Formula	System	Method	Average Bader charge per Lu atom [e]	Average Bader charge per Hf atom [e]	Average Bader charge per Zr atom [e]	Average Bader charge per Ta atom [e]	Average Bader charge per O atom [e]
polar orthorhombic Hf₀.₅Zr₀.₅O₂ (space group Pca2_1) with 6.25% of the cations replaced by Lu and 6.25% by Ta	fully relaxed Hf₁₄Zr₁₄Lu₂Ta₂O₆₄ supercell, one special quasi-random structure	r2SCAN+rVV10	2.22	2.73	2.69	3.04	-1.35